Calculated properties

Q: What does r2SCAN+rVV10 give for interstitial tantalum in ordered Mg0.75Cd0.25Te [P-43m] (alloy with ordered site occupancies)?
A: The d_NN(Ta–Te) at q = +3 is 3.00 Å, the d_NN(Ta–Cd) at q = +2 is 3.05 Å and the d_NN(Ta–Cd) at q = +1 is 2.80 Å.